Computed values

[r²SCAN] HgNa2Br4 [Cmmm]: a = 8.428 angstrom, b-axis lattice constant = 11.86 angstrom, c-axis lattice parameter = 4.143 angstrom
[r2SCAN+D3(BJ)] Ga2TeS4 [C2/m]: G_Hill = 16.99 GPa, isotropic Young's modulus in the Voigt–Reuss–Hill (VRH) scheme = 40.39 GPa, polycrystalline Poisson's ratio ν (Hill average) = 0.189